Simulation summary

When dicarbonyl(methylcyclopentadienyl)(nitrosyl)molybdenum adsorbed on a full inhibitor layer of butanethiol (bound by BuSH → C4H9S* + ½ H2; 6.1 per nm²), less one molecule per cell, on W (110), bare (1.48 nm² cell, gas at 10 Pa) is calculated with transition-state theory on rev-vdW-DF2//r2SCAN+rVV10 (remark: not checked against measurements; it binds more strongly between the inhibitors; the reference layer relaxed to a lower form; with estimated vibrations), the log10 of the equilibrium fractional coverage by the intact molecule, ignoring reactions (250 °C) is -9.5. We ran transition-state theory on ωB97M-V//r2SCAN+rVV10 on tetrakis(dimethylamido)hafnium adsorbed on a full inhibitor layer of (dimethylamino)dimethyl(3,3,3-trifluoropropyl)silane (bound by SiMe2(C2H4CF3)(NMe2) + H* → SiC5H10F3* + C2H7N; 1.7 per nm²), less one molecule per cell, on amorphous HfO2 with 6.7 OH per nm² (1.19 nm² cell, gas at 10 Pa) (remark: not checked against measurements; one patch of a glass that a learned potential made; with estimated vibrations) and found that its log10 of the equilibrium fractional coverage by the intact molecule, ignoring reactions (250 °C) is -2.5. When MoCl5 adsorbed on a full inhibitor layer of (dimethylamino)trimethylsilane (bound by SiMe3(NMe2) → SiC5H14N* + ½ H2; 1.9 per nm²) on pristine cubic TaN(100), distorted (1.54 nm² cell, gas at 10 Pa) is calculated with transition-state theory on optB88-vdW//r2SCAN+rVV10 (remark: not checked against measurements; its electronic state is in doubt; the ideal slab's distortion is peculiar to this cell; with estimated vibrations), the log10 of the equilibrium fractional coverage by the intact molecule, ignoring reactions (400 °C) is 0.0. When (cyclopentadienyl)tris(dimethylamido)hafnium adsorbed on dimerized Si(100)-(2×1) slab bearing one NH2 per dimer along one side of the row and one H per dimer along the other (1.18 nm² cell, gas at 10 Pa) is calculated with transition-state theory on ωB97M-V//r2SCAN+rVV10 (remark: not checked against measurements), the log10 of the equilibrium fractional coverage by the intact molecule, ignoring reactions (250 °C) is -7.9. We ran transition-state theory on r2SCAN+rVV10 on tetrakis(dimethylamido)hafnium adsorbed on a full inhibitor layer of butanethiol (bound by BuSH → C4H9S* + ½ H2; 5.0 per nm²) on Mo(110) + (2×1)-O(3-fold hollow) at θ = 1/2 (1.82 nm² cell, gas at 10 Pa) (remark: not checked against measurements; with estimated vibrations) and found that its log10 of the equilibrium fractional coverage by the intact molecule, ignoring reactions (250 °C) is -9.2. We ran transition-state theory on HSE06-D3(BJ)//r2SCAN+rVV10 on bis(1-dimethylamino-2-propoxo)copper adsorbed on a-SiO2 (4.1 OH/nm²) (1.45 nm² cell, gas at 10 Pa) (remark: not checked against measurements; one patch of a glass that a learned potential made; the slab has a lower form) and found that its log10 of the equilibrium fractional coverage by the intact molecule, ignoring reactions (250 °C) is 0.0. When dicarbonyl(cyclopentadienyl)cobalt adsorbed on a full inhibitor layer of aniline (bound by aniline → C6H6N* + ½ H2; 5.4 per nm²), less one molecule per cell, on Cu (111), bare (1.48 nm² cell, gas at 10 Pa) is calculated with transition-state theory on r2SCAN+rVV10 (remark: not checked against measurements; with estimated vibrations), the log10 of the equilibrium fractional coverage by the intact molecule, ignoring reactions (250 °C) is -9.7. We ran transition-state theory on optB88-vdW//r2SCAN+rVV10 on (cyclopentadienyl)tris(dimethylamido)hafnium adsorbed on a full inhibitor layer of butyl(dimethylamino)dimethylsilane (bound by SiMe2(nBu)(NMe2) → SiC8H20N* + ½ H2; 1.9 per nm²) on bare Ru(0001) (1.57 nm² cell, gas at 10 Pa) (remark: not checked against measurements; with estimated vibrations) and found that its log10 of the equilibrium fractional coverage by the intact molecule, ignoring reactions (250 °C) is -6.2. We ran transition-state theory on rev-vdW-DF2//r2SCAN+rVV10 on (dimethylamino)trimethylsilane adsorbed on bare β-Mo2N(001) (1.44 nm² cell, gas at 10 Pa) (remark: not checked against measurements; its electronic state is in doubt; r2SCAN+rVV10's magnetism here may be an artefact; the slab has a lower form) and found that its log10 of the equilibrium fractional coverage by the intact molecule, ignoring reactions (250 °C) is -3.0. We ran transition-state theory on r2SCAN+rVV10 on H2 adsorbed on amorphous Ta2O5 with 4.7 OH per nm², carrying the product of O-H* + Ru(acac)3 → O-Ru(acac)2* + Hacac (1.27 nm² cell, gas at 10 Pa) (remark: not checked against measurements; a structure isn't fully relaxed; one patch of a glass that a learned potential made; the slab has a lower form) and found that its log10 of the equilibrium fractional coverage by the intact molecule, ignoring reactions (250 °C) is -4.0. We ran transition-state theory on r2SCAN+rVV10 on Mo(CO)6 adsorbed on a full inhibitor layer of benzenethiol (bound by PhSH → C6H5S* + ½ H2; 2.8 per nm²) on TiN (100), bare (1.78 nm² cell, gas at 10 Pa) (remark: not checked against measurements; its electronic state is in doubt; with estimated vibrations) and found that its log10 of the equilibrium fractional coverage by the intact molecule, ignoring reactions (250 °C) is -8.4. When tricarbonyl(trimethylenemethane)ruthenium adsorbed on a full inhibitor layer of pyridine (bound by pyridine → pyridine*; 1.9 per nm²), less one molecule per cell, on non-crystalline RuO2 skin on Ru(0001) carrying 3.8 OH groups per nm² (native oxide of ruthenium, modelled) (1.57 nm² cell, gas at 10 Pa) is calculated with transition-state theory on r2SCAN+rVV10 (remark: not checked against measurements; one patch of a glass that a learned potential made; with estimated vibrations), the log10 of the equilibrium fractional coverage by the intact molecule, ignoring reactions (250 °C) is -1.7. When MoO2Cl2 adsorbed on a full inhibitor layer of pyridine (bound by pyridine → C5H4N* + H*; 2.0 per nm²) on a-MoO3 with 4.1 OH/nm² (Mo native oxide model) (1.46 nm² cell, gas at 10 Pa) is calculated with transition-state theory on optB88-vdW//r2SCAN+rVV10 (remark: not checked against measurements; a structure isn't fully relaxed; its electronic state is in doubt; one patch of a glass that a learned potential made; with estimated vibrations), the log10 of the equilibrium fractional coverage by the intact molecule, ignoring reactions (400 °C) is -0.4. We ran transition-state theory on HSE06-D3(BJ)//r2SCAN+rVV10 on H2 adsorbed on amorphous WO3 with 4.1 OH per nm² (a model of tungsten's native oxide), carrying the product of MoF6 → MoF5* + F* (1.46 nm² cell, gas at 10 Pa) (remark: not checked against measurements; one patch of a glass that a learned potential made; the precursor's own reaction is doubtful) and found that its log10 of the equilibrium fractional coverage by the intact molecule, ignoring reactions (250 °C) is -7.8. We ran transition-state theory on optB88-vdW//r2SCAN+rVV10 on (1-ethyl-1,4-cyclohexadiene)(ethylbenzene)ruthenium adsorbed on F/NH-terminated amorphous Si3N4 (4.3 F nm⁻², 4.3 NH nm⁻²) (1.16 nm² cell, gas at 10 Pa) (remark: not checked against measurements; crowded by its periodic images; one patch of a glass that a learned potential made; the slab has a lower form) and found that its log10 of the equilibrium fractional coverage by the intact molecule, ignoring reactions (250 °C) is -3.6. When HfCl4 adsorbed on a full inhibitor layer of bis(dimethylamino)dimethylsilane (bound by SiMe2(NMe2)2 + H* → SiC4H12N* + C2H7N; 1.4 per nm²), less one molecule per cell, on Cu2O(100) with 5.6 bridging OH/nm² (model of native copper oxide) (1.43 nm² cell, gas at 10 Pa) is calculated with transition-state theory on optB88-vdW//r2SCAN+rVV10 (remark: not checked against measurements; with estimated vibrations), the log10 of the equilibrium fractional coverage by the intact molecule, ignoring reactions (250 °C) is 0.0.